Calculated properties

LAK on r2SCAN geometries run on reduced-density amorphous InGaZnO4 (ρ = 4.75 g cm⁻³), O atom (bonded to 1 Ga and 2 Zn; 3.31 Å from the defect) at interstitial H (charge -1; as a hydroxyl; nearest metals Zn at 2.6 Å, In at 2.7 Å, Ga at 2.7 Å, Zn at 2.8 Å and Ga at 2.9 Å) (remark: such values missed their lab check; a learned potential made the glass; metals trap two of the electrons, and in HSE06 such forms are almost never as stable as charge +1; includes a lasting rearrangement of the glass) finished: quadrupole coupling C_Q of ¹⁷O = 4.60 MHz
LAK on r2SCAN geometries run on am-In2O3, O atom (bonded to 4 In at 2.20 to 2.30 Å), quenched, defect-free, sample ID 3 (remark: such values missed their lab check; a learned potential made the glass) finished: quadrupole coupling C_Q of ¹⁷O = 3.24 MHz
HSE06 on r2SCAN geometries run on amorphous In-Ga-Zn-O (In:Ga:Zn = 1:3:2), O atom (neighbours Ga at 1.87 Å (which has 5 O), Ga at 1.90 Å (4 O), Zn at 1.98 Å (4 O); 3.96 Å from the defect) at an O vacancy (charge +2; the missing O was bonded to 1 In, 1 Ga and 1 Zn; nearest metals In at 2.2 Å, Ga at 2.5 Å, Zn at 2.7 Å, Zn at 3.0 Å and Ga at 3.8 Å) (remark: such values missed their lab check; a learned potential made the glass; includes a lasting rearrangement of the glass) finished: quadrupole coupling C_Q of ¹⁷O = 5.11 MHz, field-gradient asymmetry η = 0.27
r²SCAN run on amorphous In-Ga-Zn-O (In:Ga:Zn = 1:2:1), O atom (bonded to 1 In and 3 Ga at 1.84 to 2.52 Å), quenched, defect-free, sample ID 2 (remark: such values missed their lab check; a learned potential made the glass) finished: quadrupole coupling C_Q of ¹⁷O = 4.02 MHz, field-gradient asymmetry η = 0.88
r2SCAN with semicore states run on amorphous In-Ga-Zn-O (In:Ga:Zn = 10:1:1), O atom (bonded to 1 In and 2 Ga at 1.82 to 2.20 Å), quenched, defect-free, sample ID 1 (remark: such values missed their lab check; a learned potential made the glass) finished: quadrupole coupling C_Q of ¹⁷O = 4.64 MHz
r²SCAN run on In-Ga-O in the amorphous phase (In:Ga at. ratio 1:1), O atom (bonded to 3 In at 2.06 to 2.19 Å), quenched, defect-free, sample ID 1 (remark: such values missed their lab check; a learned potential made the glass) finished: quadrupole coupling C_Q of ¹⁷O = 4.79 MHz, field-gradient asymmetry η = 0.44
HSE06 on r2SCAN geometries run on amorphous In-Ga-Zn-O (In:Ga:Zn = 2:1:2), O atom (of a hydroxyl; neighbours Ga at 2.02 Å (which has 5 O), Ga at 2.02 Å (5 O), Zn at 2.29 Å (5 O); H at 0.971 Å; 0.97 Å from the defect) at interstitial H (charge -1; as a hydroxyl; nearest metals Ga at 2.5 Å, Ga at 2.6 Å, Zn at 2.7 Å, Zn at 2.7 Å and Zn at 3.0 Å) (remark: such values missed their lab check; a learned potential made the glass; it may ionize in a larger cell; metals trap two of the electrons, and in HSE06 such forms are almost never as stable as charge +1; includes a lasting rearrangement of the glass) finished: quadrupole coupling C_Q of ¹⁷O = -6.56 MHz, field-gradient asymmetry η = 0.78
LAK on r2SCAN geometries run on In-Ga-O in the amorphous phase (In:Ga at. ratio 1:5), O atom (bonded to 2 In and 2 Ga; 3.72 Å from the defect) at interstitial H (charge -1; as a hydroxyl; nearest metals Ga at 2.3 Å, Ga at 2.4 Å, In at 2.6 Å, Ga at 2.8 Å and Ga at 3.0 Å) (remark: such values missed their lab check; a learned potential made the glass; metals trap two of the electrons, and in HSE06 such forms are almost never as stable as charge +1) finished: quadrupole coupling C_Q of ¹⁷O = 1.28 MHz
HSE06 on r2SCAN geometries run on amorphous In-Ga-Zn oxide (In:Ga:Zn = 1:3:6), O atom (bonded to 4 Zn at 1.93 to 2.13 Å), defect-free, quenched sample 2 (remark: such values missed their lab check; a learned potential made the glass) finished: quadrupole coupling C_Q of ¹⁷O = 2.71 MHz
LAK on r2SCAN geometries run on In-Zn-O in the amorphous phase (In:Zn at. ratio 1:1), O atom (bonded to 3 In and 1 Zn; 2.96 Å from the defect) at an O vacancy holding two H (charge +2; as one H on metal and a hydroxyl; the missing O was bonded to 3 In and 1 Zn; nearest metals Zn at 1.9 Å, In at 2.2 Å, In at 2.2 Å, In at 2.7 Å and Zn at 3.3 Å) (remark: such values missed their lab check; a learned potential made the glass; the structure isn't a minimum in HSE06) finished: quadrupole coupling C_Q of ¹⁷O = -2.44 MHz
HSE06 on r2SCAN geometries run on amorphous In-Ga-Zn-O (In:Ga:Zn = 3:1:2), O atom (bonded to 4 In at 2.15 to 2.27 Å), quenched, defect-free, sample ID 3 (remark: such values missed their lab check; a learned potential made the glass) finished: quadrupole coupling C_Q of ¹⁷O = 3.62 MHz
LAK on r2SCAN geometries run on amorphous In-Ga-Zn-O (In:Ga:Zn = 2:2:1), O atom (bonded to 2 Ga and 1 Zn at 1.81 to 2.08 Å), quenched, defect-free, sample ID 6 (remark: such values missed their lab check; a learned potential made the glass) finished: quadrupole coupling C_Q of ¹⁷O = 4.60 MHz